Simulation summary

| Formula | Symmetry | Case | Functional | Mean surface energy [J/m²] | Mean tensile surface stress averaged over directions [N/m] |
|---|---|---|---|---|---|
| MnRhGe | Ima2 | (101) facet, RhGe-terminated, with MnRh beneath and, on the other side, terminated by 2 Ge, with Mn beneath | r²SCAN | 1.45 | 1.6 |
| LaRu4Sb12 | Im-3 | (100) facet, LaSb4-terminated, with 4 Sb beneath and, on the other side, terminated by 4 Sb, with 4 Ru beneath | r²SCAN | 0.93 | 0.2 |